Calculated properties

r2SCAN gives a Ga atom (bonded to 4 O; 3.16 Å from the defect) at interstitial H (charge -1; as H on metal; nearest metals Ga at 1.7 Å, Zn at 1.9 Å, Ga at 2.5 Å, Ga at 2.6 Å and Ga at 3.2 Å) in amorphous In-Ga-Zn-O (In:Ga:Zn = 1:4:1) (remark: such values missed their lab check; a learned potential made the glass; usually not the lowest form at this charge) a quadrupole coupling C_Q of ⁷¹Ga of -14.7 MHz and a field-gradient asymmetry η of 0.21.
LAK on r²SCAN geometries predicts that a Ga atom (bonded to 4 O; 3.07 Å from the defect) at an O vacancy (charge +2; the missing O was bonded to 3 Ga; nearest metals Ga at 2.2 Å, Ga at 2.6 Å, Ga at 2.9 Å, Ga at 3.1 Å and Ga at 3.1 Å) in amorphous In-Ga mixed oxide with a molar In-to-Ga ratio of 1:5 (remark: such values missed their lab check; a learned potential made the glass) has a quadrupole coupling C_Q of ⁷¹Ga of -18.1 MHz.
LAK on r²SCAN geometries gives a Ga atom (bonded to 4 O; 2.96 Å from the defect) at interstitial H (charge -1; as H on metal; nearest metals Ga at 1.6 Å, Ga at 2.5 Å, Ga at 2.9 Å, Ga at 3.0 Å and Ga at 3.2 Å) in amorphous Ga-Zn oxide (Ga:Zn = 2:1) (remark: such values missed their lab check; a learned potential made the glass; usually not the lowest form at this charge) a quadrupole coupling C_Q of ⁷¹Ga of -18.7 MHz.
r2SCAN predicts that a Ga atom (bonded to 4 O; 3.79 Å from the defect) at interstitial H (charge +1; as a hydroxyl; nearest metals Ga at 2.5 Å, In at 2.7 Å, Ga at 2.9 Å, In at 3.1 Å and Zn at 3.1 Å) in amorphous InGaZnO4 cooled from the melt at 3 K/ps (remark: such values missed their lab check; a learned potential made the glass) has a quadrupole coupling C_Q of ⁷¹Ga of 17.8 MHz and a field-gradient asymmetry η of 0.58.
LAK on r²SCAN geometries gives a Ga atom (bonded to 5 O at 1.90 to 2.10 Å) in amorphous In-Ga mixed oxide with a molar In-to-Ga ratio of 3:1 (non-defective cell, melt-quench realization 8) (remark: such values missed their lab check; a learned potential made the glass) a quadrupole coupling C_Q of ⁷¹Ga of 17.6 MHz.
r²SCAN with semicore states predicts that a Ga atom (bonded to 4 O at 1.83 to 1.88 Å) (the 5th highest in coupling of 5 such) in amorphous In-Ga-Zn-O (In:Ga:Zn = 2:3:1) (non-defective cell, melt-quench realization 3) (remark: such values missed their lab check; a learned potential made the glass) has a quadrupole coupling C_Q of ⁷¹Ga of -12.3 MHz.
r2SCAN gives a Ga atom (bonded to 4 O; 2.14 Å from the defect) at an O vacancy with one H 2.1 Å away (charge -1; as H on metal; the missing O was bonded to 3 Ga; the metals nearest to the vacant site are Ga at 1.5 Å, Ga at 1.6 Å, Ga at 2.1 Å, Ga at 3.2 Å and Zn at 3.3 Å) in amorphous Ga-Zn mixed oxide with a molar Ga-to-Zn ratio of 5:1 (remark: such values missed their lab check; a learned potential made the glass; metals trap two of the electrons) a quadrupole coupling C_Q of ⁷¹Ga of 27.6 MHz and a field-gradient asymmetry η of 0.72.
LAK on r²SCAN geometries gives a Ga atom (with a share of the trapped electrons; neighbours O at 1.88, 1.92, 1.93 and 2.19 Å; nearest metal In at 2.85 Å; 1.76 Å from the defect) at an O vacancy holding one H (charge -1; as H on metal; the missing O was bonded to 1 In, 1 Ga and 1 Zn; nearest metals In at 1.7 Å, Ga at 1.8 Å, Ga at 2.7 Å, Ga at 3.1 Å and In at 3.7 Å) in amorphous In-Ga-Zn-O (In:Ga:Zn = 3:2:1) (remark: such values missed their lab check; a learned potential made the glass; metals trap two of the electrons, and in HSE06 such forms are almost never as stable as charge +1; includes a lasting rearrangement of the glass) a quadrupole coupling C_Q of ⁷¹Ga of 5.8 MHz and a field-gradient asymmetry η of 0.75.
r²SCAN with semicore states predicts that a Ga atom (bonded to 4 O at 1.79 to 1.89 Å) (the lower in coupling of 2 such) in Ga2O3 with an amorphous structure (non-defective cell, melt-quench realization 6) (remark: such values missed their lab check; a learned potential made the glass) has a quadrupole coupling C_Q of ⁷¹Ga of -20.7 MHz.
LAK on r²SCAN geometries gives a Ga atom (bonded to 4 O; 3.70 Å from the defect) at an O vacancy holding two H (charge 0; as two H on metals; the missing O was bonded to 2 In and 2 Zn; nearest metals Zn at 1.8 Å, In at 2.2 Å, In at 2.4 Å, Zn at 2.6 Å and Ga at 3.3 Å) in amorphous In-Ga-Zn oxide (In:Ga:Zn = 1:1:2) (remark: such values missed their lab check; a learned potential made the glass) a quadrupole coupling C_Q of ⁷¹Ga of -22.6 MHz.
HSE06 on r²SCAN geometries gives a Ga atom (bonded to 4 O; 3.93 Å from the defect) at an O vacancy holding two H (charge +2; as one H on metal and a hydroxyl; the missing O was bonded to 1 Ga and 3 Zn; nearest metals Ga at 1.7 Å, Zn at 2.3 Å, Zn at 2.8 Å, Zn at 3.0 Å and Zn at 3.4 Å) in amorphous Ga-Zn oxide (Ga:Zn = 1:2) (remark: such values missed their lab check; a learned potential made the glass) a quadrupole coupling C_Q of ⁷¹Ga of 15.8 MHz.
LAK on r²SCAN geometries gives a Ga atom (bonded to 4 O; 3.84 Å from the defect) at an O vacancy (charge +2; the missing O was bonded to 2 In and 2 Zn; nearest metals Zn at 2.2 Å, In at 2.2 Å, Zn at 2.6 Å, In at 2.6 Å and Ga at 3.3 Å) in amorphous In-Ga-Zn oxide (In:Ga:Zn = 5:1:6) (remark: such values missed their lab check; a learned potential made the glass) a quadrupole coupling C_Q of ⁷¹Ga of -7.8 MHz.